Computed values

Q: What does LAK on r²SCAN geometries give for a Ga atom (bonded to 4 O; 3.46 Å from the defect) at an O vacancy holding one H (charge +1; as H on metal; the missing O was bonded to 1 Ga and 2 Zn; nearest metals Zn at 1.8 Å, Zn at 2.6 Å, Ga at 3.5 Å, Zn at 3.6 Å and Zn at 3.6 Å) in amorphous InGaZnO4 (remark: such values missed their lab check; a learned potential made the glass; includes a lasting rearrangement of the glass)?
A: The ⁷¹Ga C_Q is 8.0 MHz.

Task: estimate the LAK on r²SCAN geometries result for a Ga atom (bonded to 4 O; 3.52 Å from the defect) at an O vacancy holding one H (charge +1; as H on metal; the missing O was bonded to 3 Ga; nearest metals Ga at 1.8 Å, Ga at 2.2 Å, Ga at 2.4 Å, Ga at 3.3 Å and Ga at 3.5 Å) in Ga-Zn-O in the amorphous phase (Ga:Zn at. ratio 5:1) (remark: such values missed their lab check; a learned potential made the glass).
Answer: ⁷¹Ga C_Q 11.8 MHz